Simulation summary

- gas-phase reaction ZnMeBr → ZnMe + Br: a collision-limit estimate on ωB97M-V//PBE0-D3(BJ) (remark: not checked against measurements) upper bound on log10(k∞/s⁻¹) at 200 °C -27.0, upper bound on log10(k∞/s⁻¹) at 300 °C -19.4, upper bound on log10(k∞/s⁻¹) at 400 °C -14.1
- amorphous SiO2 surface with an OH density of 4.1 nm⁻², tetrakis(dimethylamido)hafnium adsorbed on a full inhibitor layer of butanoic acid (bound by nPrCOOH + OH* → C4H7O2* + H2O; 3.4 per nm²), less one molecule per cell,, 10 Pa gas pressure, 1.45 nm² cell: transition-state theory on rev-vdW-DF2//r²SCAN+rVV10 (remark: not checked against measurements; one patch of a glass that a learned potential made; the slab has a lower form; with estimated vibrations) log10 of the equilibrium fractional coverage by the intact molecule at 250 °C, ignoring reactions -11.4
- gas-phase dissociative ionization e⁻ + ZnEt(OtBu) → Zn(OtBu)⁺ + C2H5 + 2 e⁻: r²SCAN-D4//ωB97X-D3(BJ) (remark: not checked against measurements) thermochemical reaction threshold ΔE(0 K) 10.75 eV
- beta-SiC, Rh substituting for C (Rh_C), charge state +1, free-carrier scattering neglected, defect concentration 1 × 10²⁰ cm⁻³: r²SCAN + T-matrix and Boltzmann transport (remark: this method missed its lab check on dopants that give free carriers) mean inverse phonon lifetime at 2 THz from the defect mass difference alone 0.86 ns⁻¹, mean inverse phonon lifetime at 3 THz from the defect mass difference alone 6.5 ns⁻¹, mean inverse phonon lifetime at 4 THz from the defect mass difference alone 42 ns⁻¹, mean inverse phonon lifetime at 6 THz from the defect mass difference alone 360 ns⁻¹, mean inverse phonon lifetime at 8 THz from the defect mass difference alone 91 ns⁻¹, mean inverse phonon lifetime at 12 THz from the defect mass difference alone 70 ns⁻¹
- C14 Laves phase KAu2, DFT-r2SCAN optimised crystal structure: HSE vF (Fermi-surface average) 10.7 ×10⁵ m/s
- CH3Cl on Rh(211): r²SCAN+rVV10//rev-vdW-DF2 (remark: the same calculation in rev-vdW-DF2 missed its lab check; the slab's lower magnetic state isn't used) binding energy to the surface (negative if bound) -1.05 eV, reaction energy to form it from the gases CH4, HCl and H2 -0.11 eV
- amorphous indium gallium zinc oxide with an atomic ratio of In:Ga:Zn = 2:2:1, O atom (of a hydroxyl; neighbours Ga at 1.99 Å (which has 4 O), In at 2.24 Å (6 O), In at 2.25 Å (6 O); H at 0.988 Å; 0.99 Å from the defect) at interstitial H (charge +1; as a hydroxyl; nearest metals In at 2.6 Å, Ga at 2.6 Å, In at 2.7 Å, Ga at 2.7 Å and Ga at 3.0 Å): r²SCAN with a full core hole (remark: such values missed their lab check; a learned potential made the glass) chemical shift of the O K absorption edge onset vs. the same atom with the defect absent 2.25 eV, E_centroid(with defect) − E_centroid(without defect) for the same atom's O K-edge absorption 0.90 eV
- clean (0001) surface of ruthenium, H2 adsorbed on a full inhibitor layer of aniline (bound by aniline → C6H6N* + ½ H2; 1.9 per nm²), A = 1.57 nm² per cell: transition-state theory on r²SCAN+rVV10 (remark: this method missed its lab check on layers' densities and losses) Arrhenius E_des for intact molecular desorption at 250 °C 0.49 eV, log10 of the prefactor of molecular desorption in s⁻¹ at 250 °C 15.1, log10 k_des (k_des in s⁻¹) for desorption of the intact molecule at 150 °C 9.3, log10 k_des (k_des in s⁻¹) for desorption of the intact molecule at 250 °C 10.4, log10 k_des (k_des in s⁻¹) for desorption of the intact molecule at 350 °C 11.1, log10 k_des (k_des in s⁻¹) for desorption of the intact molecule at 450 °C 11.7